DFT results

When Ba3Ti2O7 (Imm2) ((010) in-plane biaxial strain of -1%) is calculated with LDA+U, the average electron effective mass is 0.74 m_0.